DFT results

compound  symmetry  system  functional  remark  Si-29 contact hyperfine constant [MHz]  anisotropic ²⁹Si hyperfine constant b (A∥ = a + 2b) [MHz]
diamond cubic Si  Fd$\bar{3}$m, no. 227  B$_{i}$ defect, charge 0, spin 1/2, about Cs symmetry, nucleus: Si with 4 Si at 2.33 to 2.36 Å, 3.26 Å from the atom with the most spin  r²SCAN on HSE06 geometries  this charge is never the stable one; the isotropic part lacks core polarization  -84.2  -17.0